DFT results

Crystal	Space group	Method	Result
Ca2LaPaN4	P2/m, no. 10	r²SCAN	E_hull 53 meV per atom; cohesive energy 5.79 eV per atom; mass density 6.45 g/cm³; spin-orbit-corrected formation energy per atom -1.599 eV per atom
SrCa3N2Br2	Pm	HSE	computed smallest valence-to-conduction band separation at the same k-point 3.32 eV; computed electronic band gap E_g with SOC included 3.32 eV
Cs2KNaTe2	Ibam, no. 72	HSE	computed band gap E_g 2.88 eV
CuTaF6	I4/m, no. 87	r²SCAN	copper 3d occupation number per atom 9.8; Cu 3d-band center vs. VBM (occupied states) -0.42 eV; tantalum 5d occupation number per atom 2.1; Ta 5d-band center vs. VBM (occupied states) -8.49 eV; fluorine 2p occupation number per atom 5.5; F 2p-band center vs. VBM (occupied states) -7.18 eV